DFT results

Crystal, Space group, System, Functional, Calculated energy gap [eV]
C14H16Cl2N2O6, "P-1, no. 2", -, rVV10, 1.37
C4H7BrINTe2, "Cc, no. 9", at 9 GPa, HSE06, 1.91
C4H7I2NS2, "Cc, no. 9", -, HISS, 3.59
Hf2NbMo3, R-3m, +2% biaxial strain in the (0001) plane, r2SCAN, 0.00
indium(I) selenide, "Pn-3m, no. 224", -, HSE06, 0.30
BaAgPb6, P4/mmm, on the lattice of BaAgIn6, HSE06, 0.00
Zn6Pd2Pt, "C2/m, no. 12", "biaxial ε∥ = -2.25%, (001) plane", r²SCAN+SOC, 0.00
TiCr3C2N2, C2/m, on the lattice of HfCr3C2N2, HSE06, 0.00